First-principles data

## ordered Hf0.5Zr0.5O2 (Pc, No. 7), scandium-lanthanum pair (Sc_Hf–La_Hf), polar orthorhombic phase, Hf and Zr in alternate (001) planes, charge -1, spin 1/2, about C1 symmetry, nucleus: Sc with 7 O at 2.06 to 2.31 Å, part of the defect, 2.1 Å from the atom with the most spin
r²SCAN on HSE06 geometries results
remark: not checked against measurements; this charge is never the stable one
quadrupole coupling eQVzz/h of ⁴⁵Sc: 22.4 MHz

## monoclinic HfO2 (P21/c, No. 14), scandium-carbon pair (Sc_Hf–C_O), charge +2, spin 1/2, on the O site with 3 Hf at a mean 2.08 Å, about C1 symmetry, nucleus: Sc with 6 O at 2.04 to 2.24 Å and 1 C at 2.65 Å, part of the defect, 2.65 Å from the atom with the most spin
r²SCAN on HSE06 geometries results
remark: not checked against measurements; the sign means little, as η is near 1
quadrupole coupling eQVzz/h of ⁴⁵Sc: -20.4 MHz

## wurtzite AlN (P63mc), Sc on Al's site next to Ti on Al's site, charge 0, spin 1/2, about Cs symmetry, nucleus: Sc with 4 N at 2.03 to 2.09 Å, part of the defect, 3.12 Å from the atom with the most spin
hybrid DFT (HSE06) results
remark: not checked against measurements
quadrupole coupling eQVzz/h of ⁴⁵Sc: -12.1 MHz
field-gradient asymmetry η: 0.47